DFT results

crystal; space group; case; method; remark; result
MgIn2SnN4; Pmn21; gap: HSE06, wavelength: 193, period: 100, width: 30, height: 150; r²SCAN with the gap of HSE06, with independent particles; -; "n (film, λ = 193 nm) 2.24; 193 nm k value of the film 1.15"
Al₂MoHf₃; #164; (123̄2) face; r2SCAN; -; γ_surf 2.33 J/m^2
TlNaCl₂; #166; -; r²SCAN+rVV10; -; "theoretical density 4.69 g/cc; signed distance to the hull of all other phases (positive above) 34 meV atom⁻¹; cohesive energy of the solid 3.17 eV/atom"
Hf3Ti2SnB8; P3m1; -; r2SCAN; -; intrinsic resistivity at 300 K 10.6 μΩ cm
Ca2Rh3In; R-3m; spin-orbit: if heavy; isotropic Eliashberg theory in r²SCAN; -; isotropic Eliashberg T_c (r2SCAN, SOC-corrected where applicable) 1.0 K
ZnCoCr4O8; F-43m; -; r²SCAN+U; -; bulk modulus K 198 GPa
ScGdNaKS₄; #10; gap: own, wavelength: 193, period: 100, width: 30, height: 150; Meep, on r²SCAN with the gap of VASP's r²SCAN; -; "wire grid polarizer contrast ratio at 193 nm 32.8 dB; TM transmittance of the wire-grid polarizer at 193 nm 28 %"
Os₇Tc₂C; #187; -; r2SCAN; -; "modulus of rigidity 260 GPa; tensile modulus 645 GPa"
OsPTe; P21/c; -; r²SCAN+rVV10; -; formation energy from the elements -0.44 eV/atom
2H-TaLiSe₂; -; temperature: 300, bands: hse06, carriers: holes, doping: 19; phonons at Γ and the response to a field (r²SCAN); -; "static dielectric constant ε_s (AMSET input) 16.9; effective energy of the polar optical phonons 39 meV"
Ti₂Ba₂O₅; #123; -; r2SCAN; -; bulk modulus K 132 GPa
Ta₂Sn₃O₆; #193; -; r²SCAN+rVV10; -; formation energy from the elements -2.11 eV/atom
Be₂Si₃CN₄; #115; -; HSE06; -; "calculated lowest direct bandgap 3.39 eV; theoretical density 3.28 g/cc; signed distance to the hull of all other phases (positive above) 35 meV atom⁻¹"
MnMgO₃ ilmenite; -; -; r²SCAN+U; -; total magnetic moment per atom 0.60 μ_B/atom
AsP₇; #6; -; HSE06; -; average volume per atom 21.3 Å³/atom
CuAs2; Pca21; temperature: 300; Boltzmann equation in r²SCAN; -; "isotropic average of the lattice thermal conductivity tensor at 300 K (Boltzmann transport, r2SCAN meta-GGA) 1.95 W/m·K; r2SCAN BTE phonon thermal conductivity κ_ph in the direction of poorest heat conduction at 300 K 1.40 W/m·K; κ_L anisotropy (max/min) at 300 K from the r²SCAN phonon BTE 1.62; r2SCAN BTE mode-averaged phonon linewidth normalized by frequency at 300 K 3.21 %; fractional contribution of intermode tunnelling to κ_ph at T = 300 K from the phonon Boltzmann equation in r2SCAN 10.88 %"
Ge₂Te₃; #148; temperature: 300; r²SCAN+rVV10; -; "LTC in the direction of easiest heat flow at 300 K from the phonon Boltzmann equation at the r2SCAN level 0.61 W/m·K; average LTC at 300 K excluding isotope scattering, from r2SCAN Boltzmann transport calculations 0.51 W/m·K; τ_4ph⁻¹/τ_tot⁻¹ for heat-carrying modes (r2SCAN-BTE, T = 300 K) 20.4 %; Λ_50 at 300 K (phonon BTE, r2SCAN) 3.6 nm"
VCuLi₂S₄; #111; temperature: 300; HSE06; -; c-axis lattice thermal conductivity at 300 K from the Boltzmann transport equation with HSE06 10.10 W/m·K
Ti3N; R-3c; -; r2SCAN; -; total magnetic moment per atom 0.00 μ_B/atom
AlGaP₂; #186; -; the Wannier-Mott model (on r²SCAN's masses and permittivity); by the Wannier-Mott model; calculated binding energy of the exciton associated with the optical gap 0.02 eV
HfLuB₄; #191; (112̄4) face; r2SCAN; -; γ_surf 2.92 J/m^2
MgHg2Se3; Cmc21; (310) surface; r²SCAN+rVV10; -; γ_surf 0.35 J/m^2
AlTe; #164; carriers: electrons; full matrix elements in PBEsol, on HSE06's bands; -; electron mobility calculated with full electron–phonon matrix elements 79 cm2/V·s
Ag₃Rb₁₂O₅; #150; -; r²SCAN+rVV10, from the optical spectrum; -; intraband plasma energy ħω_p 2.59 eV
In₂Rb₂Sb₂I; #139; (107) face; PBEsol; -; E_vac − E_F 3.48 eV
Ge₂As₃P; #25; -; HSE06; -; calculated E_gap 1.58 eV
FeSnO3F; Amm2; -; r²SCAN+U; -; "modulus of rigidity 74 GPa; tensile modulus 197 GPa"
Ba2ZnSe3; Pnma; temperature: 300, bands: hse06, carriers: holes, doping: 19; AMSET (r²SCAN's bands fitted to HSE06's, with spin-orbit coupling); -; p-type Seebeck coefficient S (10¹⁹ cm⁻³, 300 K, AMSET) 264 μV K⁻¹
Sn₂GaTa₅; #140; -; r²SCAN+rVV10; -; calculated E_gap 0.00 eV
IrGaSi; Aea2; temperature: 900, bands: hse06, carriers: electrons, doping: 19; strained cells' stresses (r²SCAN); -; longitudinal elastic stiffness given to AMSET 311 GPa
Nb₂CAs MAX phase; -; -; r2SCAN; -; formation energy from the elements -0.75 eV/atom
BeTe; #216; -; r²SCAN with the gap of HSE06, with independent particles; -; "largest principal refractive index in the long-wavelength limit 2.61; oscillator energy in the single-oscillator model of refractive index dispersion 6.4 eV"